Simulation summary

[r2SCAN+rVV10 with PBEsol's Born charges and ε∞] (Zn, Ta) co-doped rutile TiO2 with 1 Zn and 2 Ta on Ti sites in 8 formula units, Imm2 symmetry, lowest in energy of the configurations tested, zero-stress cell, axes as in ideal rutile (a ≤ b), single domain at constant strain and 0 K (remark: this method missed its lab check; functionals disagree on whether it's polar; the cell is polar, so this may be a frozen ferroelectric's response; undoped rutile TiO2 comes out much too soft): ⟨ε_s⟩ = 182, static relative permittivity along the a axis = 202, static relative permittivity along the b axis = 202, static permittivity ε_c = 142
[scalar-relativistic r2SCAN] free pair of neutral copper and cesium atoms, lowest state identified, spin-unrestricted SCF: net number of unpaired spins at a separation of 0.3 Å = 0.00, net number of unpaired spins at a separation of 0.35 Å = 0.00, net number of unpaired spins at a separation of 0.45 Å = 4, net number of unpaired spins at a separation of 0.5 Å = 4, net number of unpaired spins at a separation of 0.7 Å = 2, net number of unpaired spins at a separation of 0.8 Å = 0.00
[LAK on r2SCAN geometries] heavily Al-doped 4H-SiC (P6_3mc) with 6.25% substitution on the Si sublattice (3.0×10²¹ cm⁻³), neutral dopants periodically arranged on hexagonal sites (4 C neighbors, symmetry 3m), undoped lattice constants from r2SCAN, SOC omitted (remark: not checked against measurements; another form is close in energy, and other methods may prefer it): hole Fermi energy (E_v − E_F) with the acceptors replaced by host atoms and their holes compensated by jellium = 0.336 eV
[r2SCAN] baddeleyite (zirconia), O vacancy, on O bonded to 3 Zr at 2.09 Å on average, magnetization 1 μB per cell at charge +1 and 0 μB per cell at charge 0, not the lowest-energy form at charge 0 (remark: the host also self-traps holes; such barriers missed their lab check, and real ones can be far lower): classical activation energy for hole capture at charge 0, from the CC diagram = 1.92 eV, nonradiative hole capture barrier in the Marcus approximation, charge state 0 before capture = 2.08 eV
[rev-vdW-DF2//r2SCAN+rVV10] atomic F adsorbed on amorphous SiO2 with 2.1 OSiMe3 and 2.1 OH per nm², adsorbate density 0.69 nm^-2 (remark: not checked against measurements; one small patch, and a learned potential made the glass; the surface is metastable, as it has a lower form; at best metastable, as a reacted form is lower in r2SCAN+rVV10; a bond of the surface opens): energy of adsorption, negative when adsorption is favorable = -1.96 eV, adsorption energy with respect to 1/2 F2(g) = -0.78 eV
[HSE06 on r2SCAN+rVV10 geometries] 4H hexagonal NdInO3, stress-free (remark: not checked against measurements; the 4H hexagonal cell is probably only metastable; the 4H hexagonal cell's phonons weren't tested): E − E_perovskite = 475.1 meV per formula unit
[DD-r2SCAN] HfO2 (Pca21), vacancy of O next to a vacancy of O, in its lowest form at each charge (remark: not checked against measurements): lowest principal value of the elastic dipole tensor for q = -2, E_F = E_VBM (positive = expansive) = -10.0 eV, P_2 (principal elastic dipole components ordered P_1 ≤ P_2 ≤ P_3, positive = expansive), q = -2, E_F = E_VBM = 4.5 eV, largest eigenvalue of the defect force-dipole tensor at charge -2, with the Fermi level at the valence band edge (positive when the defect expands the lattice) = 6.1 eV
[detailed balance with unit sticking on optB88-vdW//rev-vdW-DF2] SiI3OC(CH3)(CHC(CH3)(O)) on NiSi2(111), Si termination (remark: the same calculation in rev-vdW-DF2 missed its lab check on binding energies; a lower, chelated state may have been missed): log10 k_des (s⁻¹) at 200 °C = -2.8, log10 k_des (s⁻¹) at 300 °C = 1.2, log10 k_des (s⁻¹) at 400 °C = 3.9
[rev-vdW-DF2//r2SCAN+rVV10] hydroxylated MgO (111) facet (initially 13.1 bridging OH/nm²) at a surface uptake of 4.4 HF/nm², surface area of 0.92 nm² per cell (remark: a rebuilt layer, which a real surface needn't reach): shift of the vacuum level from the unmodified surface, relative to the potential deep in the slab = 2.40 eV
[r2SCAN-D4//ωB97X-D3(BJ)] reaction MnI(CO)5(g) + e⁻ → MnI(CO)4⁻(g) + CO(g) (remark: not checked against measurements): thermochemical threshold E_th(0 K) = -1.31 eV
[r2SCAN+rVV10] monoclinic (P21/c) Hf0.5Zr0.5O2 with Gd on 6.25% of the cation sites and compensating vacancies on 1.56% of the O sites, stress-free, one quasi-random Hf15Zr15Gd2O63 cell (remark: not checked against measurements): ΔE relative to the polar Pca2_1 phase = -24.8 meV per formula unit
[r2SCAN] amorphous indium gallium zinc oxide with an atomic ratio of In:Ga:Zn = 1:1:2, O atom (bonded to 2 In, 1 Ga and 1 Zn at 1.78 to 2.31 Å), non-defective cell, melt-quench realization 6 (remark: such values missed their lab check; a learned potential made the glass): C_Q(¹⁷O) = -3.38 MHz, quadrupolar asymmetry parameter η_Q = 0.13
[rev-vdW-DF2//r2SCAN+rVV10] amorphous HfOF2, reaction HfCl3* + F* + HCl(g) → HfCl4* + HF(g) at a top Hf atom (originally bonded to 6 F), 1.39 nm² cell (remark: not checked against measurements; a state may be metastable; one site of one small amorphous model): reaction energy for uptake of the ligand = 0.55 eV
[RPBE] the (101)[010] symmetric tilt grain boundary in C11b WSi2, pulled along its normal at 0 K with the lateral lattice held, 24-site bicrystal 3.2 Å across at its narrowest with boundaries 12 Å apart (remark: not checked against measurements): change in the ideal tensile strength from the perfect crystal's (that being pulled the same way in its smallest cell) = -12.2 %
[harmonic transition-state theory on RPBE//rev-vdW-DF2] surface step SiH4* + Cl* → SiH3* + HCl* on an Rh(111) slab carrying 4.0 preadsorbed Cl atoms per nm², in-plane cell area 1.01 nm² (remark: an adsorbed state may be short-lived; the saddle has no imaginary mode on a rigid slab; a lower path, on which other bonds change too, may exist; DFT didn't follow the whole path): base-10 logarithm of the per-site reverse rate constant in s⁻¹ at 300 °C and unit coverages = 5.7
[rev-vdW-DF2] N/RuAl(100) (Al-terminated surface), weakest-bound N at 9.8 atoms/nm² (7/cell), most stable site, others still adsorbed: signed vertical distance of N above the clean slab's top atoms = 0.33 angstrom, r(N–nearest Al) = 1.77 angstrom, r(N–nearest Ru) = 2.16 angstrom, d(N–N) to the nearest other atom of the adlayer = 2.99 angstrom, Bader charge on N = -1.73 e